GGA-PBE predicts that a V$_{\mathrm{Bi}}^{×}$ center (10-fold site) in LuLaPt$_{2}$Bi$_{2}$ (space group R3m, No. 160) (24-atom host supercell) has a DOS within ~0.4 eV of E$_{F}$ of 0.240 states/eV per atom. DFT-LDA predicts that a Ti$_{\mathrm{Mo}}^{×}$ center in TiMoS$_{2}$Te$_{2}$ (space group P3m1, No. 156) (24-atom host supercell) has a DOS within ~0.4 eV of E$_{F}$ of 0.662 states/eV per atom. r2SCAN meta-GGA predicts that Ti$_{2}$AlN MAX phase has a DOS within ~0.4 eV of E$_{F}$ of 0.431 states/eV per atom. r2SCAN meta-GGA gives a C$_{\mathrm{N}}$ center in HfTiN$_{2}$ (space group P$\bar{3}$m1, No. 164) (5.56% C-doped) a DOS within ~0.4 eV of E$_{F}$ of 0.336 states/eV per atom. GGA-PBE predicts that a neutral Ga vacancy (site 2 of 4) in Ga4Al2N5P (space group P3m1) (36-atom cell) has a DOS within ~0.4 eV of E$_{F}$ of 0.169 states/eV per atom. revPBE gives ZrRuP (space group Pnma, No. 62) a DOS within ~0.4 eV of E$_{F}$ of 0.551 states/eV per atom. WC predicts that TaWGe$_{2}$Si$_{2}$ (space group Cm, No. 8) has a DOS within ~0.4 eV of E$_{F}$ of 0.262 states/eV per atom. GGA-PBE gives Sb substituting for Ta in Ta2N (space group P-31m) (5.56% Sb) a DOS within ~0.4 eV of E$_{F}$ of 0.400 states/eV per atom. r2SCAN meta-GGA gives Au$_{2}$Ag$_{7}$InSn$_{2}$ (space group Amm2, No. 38) a DOS within ~0.4 eV of E$_{F}$ of 0.270 states/eV per atom. AM05 gives a N$_{\mathrm{C}}^{×}$ center in Hf$_{4}$CN$_{3}$ (space group Pm$\bar{3}$m, No. 221) (32-atom host supercell) a DOS within ~0.4 eV of E$_{F}$ of 0.284 states/eV per atom. GGA-PBE gives a V$_{\mathrm{N}}^{×}$ center in TaMoN (space group P4/nmm, No. 129) (24-atom host supercell) a DOS within ~0.4 eV of E$_{F}$ of 0.400 states/eV per atom. SCAN predicts that a H$_{\mathrm{i}}^{×}$ center in TiWMoC$_{2}$ (space group R3m, No. 160) (35-atom host supercell) has a DOS within ~0.4 eV of E$_{F}$ of 0.545 states/eV per atom. optB88-vdW predicts that TaMoSSe$_{3}$ (space group P3m1, No. 156) (remark: doubtful) has a DOS within ~0.4 eV of E$_{F}$ of 0.359 states/eV per atom. DFT-LDA predicts that TiSnS$_{4}$ (space group C2/m, No. 12) has a DOS within ~0.4 eV of E$_{F}$ of 0.241 states/eV per atom. optB88-vdW predicts that Al$_{4}$B$_{4}$N$_{7}$As (space group Pm, No. 6) has a DOS within ~0.4 eV of E$_{F}$ of 0.056 states/eV per atom. GGA-PBE predicts that a neutral Nb-on-Y antisite in YNbMo4 (space group F-43m) (24-atom cell) has a DOS within ~0.4 eV of E$_{F}$ of 0.725 states/eV per atom.